{"compound": "rhombohedral Ba3Zr2S6", "space_group": "R-3c", "method": "r²SCAN+rVV10", "CIE 1976 lightness": 48, "a* (CIELAB colour)": -1, "color parameter b*": -8, "CIELAB chroma C*": 8}